Calculated properties

delafossite AlAgO$_{2}$ (space group R$\bar{3}$m, rhombohedral), -0.5% equibiaxial strain in (0001) / r2SCAN / lattice constant a 2.865 Å / lattice constant c 18.40 Å / density 6.353 g/cm³ / mean distance to the nearest neighbour 1.961 Å / shortest distance from O to its first shell of neighbours 1.911 Å / longest distance from O to its first shell of neighbours 2.110 Å [experiment: unstrained AlAgO2 (R-3m): a = 2.89, c = 18.27 Å]
hexagonal Mg$_{3}$N$_{2}$ (space group P6$_{3}$/mmc, hexagonal), -2.25% equibiaxial strain in (0001) / HSE06 / lattice constant a 3.376 Å / lattice constant c 12.19 Å / density 2.786 g/cm³ / mean distance to the nearest neighbour 2.046 Å / shortest distance from N to its first shell of neighbours 1.949 Å / longest distance from N to its first shell of neighbours 2.178 Å [experiment: unstrained Mg3N2 (Ia-3): density = 2.712 g/cm³ (298 K)]